- AsH3 on unpassivated NiAl(110), undissociated, 1.08 molecules/nm²: r²SCAN+rVV10 (remark: at best metastable, as a reacted form is lower in r2SCAN+rVV10) shortest bond from adsorbate As to surface Ni 2.30 Å, largest change in d(As–H) from the free to the adsorbed molecule -0.004 Å